First-principles data

vdW-DF3-opt1 run on TaMoSi₂C₄ [P3m1] finished: near-Fermi-level density of states (DOS, window half-width ≈ 0.2 eV) = 0.403 states/eV per atom
MACE-MPA-0 (machine-learned potential) run on PdIn [Pm-3m] finished: shear modulus (VRH average) = 23.68 GPa, Young's modulus (Voigt–Reuss–Hill average) = 66.06 GPa, elastic stiffness c11 = 116.9 GPa, elastic stiffness c12 = 98.41 GPa, elastic stiffness c44 = 43.61 GPa, VRH Poisson's ratio = 0.395
SCC-DFTB+LJ (tight binding) run on C24H28N2O4 [C2/c] finished: effective mass of electrons = 5.21 m_0
MACE-MPA-0 (machine-learned potential) run on BeCdGe2As4 [I-4] finished: volume per atom = 23 A^3/atom
PET-MAD-S 1.6 (machine-learned potential) run on Ga2Sc4N3P3 [P3m1] (remark: without LO-TO splitting) finished: highest optical phonon frequency at Γ = 643 cm⁻¹
r2SCAN+D3(BJ) run on NbOBr₂ [C2] finished: effective mass of electrons = 0.96 m_0
r2SCAN+rVV10 run on Ti₅Co₆Cu [Immm] finished: volume per atom = 12 A^3/atom
GGA-PBEsol run on ordered ScSe₀.₂S₀.₈ [Immm], uniaxial strain ε = -0.5% along [100] finished: near-Fermi-level density of states (DOS, window half-width ≈ 0.2 eV) = 0.530 states/eV per atom, energy relative to the unstrained structure = 0.159 meV/atom, σ_uniaxial (tensile > 0) = -0.521 GPa
PET-MAD-S 1.6 (machine-learned potential) run on Ag₂SnSSe₂ [Cmc2₁] finished: ΔEf = -0.3 eV per atom
r²SCAN run on Co₂PtGeSi₂ [P4/mmm] finished: ΔEf = 0.0 eV per atom
GGA-PBEsol run on RbKP6 [P4/nbm] finished: ΔEf = 0.2 eV per atom
r²SCAN run on Ga₆NP₅ [P3m1] finished: cell length a = 3.760 angstrom, c-axis lattice parameter = 18.38 angstrom, theoretical density = 4.334 g/cc, nearest-neighbor distance averaged over all atoms = 2.255 angstrom, minimum first-shell coordination distance d_min of Ga = 1.959 angstrom, first-shell Ga bond distance (max.) = 2.354 angstrom
GGA-PBEsol run on kesterite-type Cu₂HgSnSe₄ finished: optical reflectivity at a wavelength of 589 nm = 34.71 %, index of refraction at 589 nm = 3.036, absorption index k at 589 nm = 1.520, index of refraction at 193 nm = 1.855, absorption index k at 193 nm = 2.097
MACE-MPA-0 (machine-learned potential) run on MnGe₄ [Fmmm] finished: Debye temperature from elastic constants = 292.6 K
WC run on AgCuIn [P-6m2] finished: near-Fermi-level density of states (DOS, window half-width ≈ 0.4 eV) = 0.245 states/eV per atom
GGA-PBEsol run on LiTaPt₂ [P4/mmm] (remark: doubtful) finished: c-axis lattice parameter = 6.916 angstrom
optB88-vdW run on ordered MgHfSb₀.₅As₀.₅ [Cmcm] finished: near-Fermi-level density of states (DOS, window half-width ≈ 0.4 eV) = 0.427 states/eV per atom
r²SCAN run on Mo₄Re [I4/m] finished: theoretical density = 12.21 g/cc, nearest-neighbor distance averaged over all atoms = 2.700 angstrom, cell length a = 7.025 angstrom, c-axis lattice parameter = 3.142 angstrom, mean bond length between the Re site and its 8 nearest neighbours = 2.726 angstrom
r²SCAN run on Sc₂CuGa₃ [P3m1] finished: elastic stiffness c33 = 150.3 GPa, elastic stiffness c44 = 80.22 GPa, VRH Poisson's ratio = 0.204, longitudinal wave velocity of the polycrystalline aggregate = 5.655 km s⁻¹, aggregate shear-wave velocity VS = 3.449 km s⁻¹, Debye temperature from elastic constants = 439.4 K
PET-OMat-S (machine-learned potential) run on TiPt₈ [I4/mmm], uniaxial strain ε = -0.5% along [001] finished: energy relative to the unstrained structure = 0.144 meV/atom, σ_uniaxial (tensile > 0) = -0.612 GPa
GGA-PBEsol run on SrNiRuGe₂ [I4̄m2] finished: near-Fermi-level density of states (DOS, window half-width ≈ 0.2 eV) = 0.384 states/eV per atom
MACE-MPA-0 (machine-learned potential) run on GePb3 [Pmmn] finished: lowest optical phonon frequency at Γ (imaginary shown as negative) = 20.29 cm⁻¹
DFT-LDA run on HfCr₃Al₂C₂ [P3m1] finished: ΔEf = -0.3 eV per atom
GGA-PBEsol run on MoIr₂Co [Amm2] finished: volume per atom = 13 A^3/atom